Computed values

Calculations on interstitial H near the interface of amorphous HfO2 on monolayer WSe2 (0.3 Å into the monolayer WSe2 from interface 1, bonded to 1 O at charge +1, bonded to 1 Hf at charge -1) with HSE06+D3(BJ) (remark: one site in one model; this method missed its lab check) yield an isotropic H-1 hyperfine coupling of the atom with the most spin (charge state 0) of 560.0 MHz. Calculations on H_i near the a-La2O3/a-SiO2 interface (host a-SiO2, depth from interface 2: 3.5 Å, bonded neighbors: 1 O at q = +1, 1 Si at q = -1) with DFT-HSE06 (remark: one site in one model; this method missed its lab check) yield an isotropic H-1 hyperfine coupling of the atom with the most spin (charge state 0) of 1461.2 MHz. Calculations on interstitial hydrogen close to the interface between pseudomorphic Al0.5Ga0.5N and GaN(0001) (5.3 Å inside GaN from interface 1, where its (0001) Ga face meets Al0.5Ga0.5N, bonds to 1 N in charge state +1 and to 3 Ga in charge state -1) with DFT-HSE06 (remark: one site in one model; this method missed its lab check) yield an isotropic H-1 hyperfine coupling of the atom with the most spin (charge state 0) of 1200.1 MHz.